DFT results

Within MS-PBEl, AlGaInCoIr2Ti3 (Pm, monoclinic) is found to have a calculated band gap of 0.0 eV.
Within HSE12s, an atomically thin sheet of SnZrSe4 (Cmc21, orthorhombic) (N = 3 layers) is found to have a calculated smallest direct gap of 1.202 eV.
The (100) face of Cu8As (I4/mmm, tetragonal) (slab thickness = 7.7 Å) was studied in DFT-r2SCAN, where its surface energy equals 1.5 J/m².
Cu2RuW (P4/mmm, tetragonal) was studied in DFT-r2SCAN, where its bulk modulus equals 241 GPa.
Within DFT-PBEsol, the (100) face of ZnPtZr4 (C2/m, monoclinic) (slab thickness = 10.9 Å) is found to have a density of states within about 0.2 eV of the Fermi level of 1.204 states/eV per atom.
Within DFT-PBEsol, Ti3ZrMg4O12 (P-1, triclinic) is found to have a transverse speed of sound in a polycrystal of 4.905 km/s and an elastic Debye temperature of 749.4 K.
V_Au^{×} (site 1 of 4) in In3Au4Sb3 (P3m1, trigonal) (pure-element reservoirs, 30-atom supercell) was studied in DFT-PBEsol, where its formation energy equals 0.7 eV.
Within DFT-PBEsol, a neutral Fe vacancy in BaFe2F8 (C2) (33-atom cell, from the pure elements) (remark: doubtful) is found to have a formation energy of 6.5 eV.